Computed values

r2SCAN+rVV10 run on CaI2 (No. 58) finished: D_calc = 4.02 g/cc, formation energy with respect to competing phases = 34 meV atom⁻¹, crystal binding energy relative to isolated atoms = 3.52 eV/atom; vs experimental value: CaI2 (P-3m1): density 3956 kg/m³ (298 K), cohesive energy 227.5 kcal/mol (298 K)